Simulation summary

amorphous SiO2 with 4.1 OH per 100 Å² of surface, tricarbonyl(trimethylenemethane)ruthenium adsorbed on a full inhibitor layer of butanoic acid (bound by nPrCOOH + OH* → C4H7O2* + H2O; 3.4 per nm²), less one molecule per cell,, 1.45 nm² supercell, gas pressure 10 Pa by transition-state theory on rev-vdW-DF2//r2SCAN+rVV10 (remark: not checked against measurements; one patch of a glass that a learned potential made; the slab has a lower form; with estimated vibrations) -> log₁₀ of the equilibrium fractional surface coverage of the undissociated molecule at 250 °C, reactions excluded -9.2